Calculated properties

With WC, we obtain for Bi2NiO6 (P4_2/mnm) (spins ferromagnetic) an electronic density of states near the Fermi level (within about 0.4 eV) of 0.411 states/eV per atom, a spin polarization near E_F of -23.39 % and a maximum site-projected spin moment of 1.482 Bohr magnetons.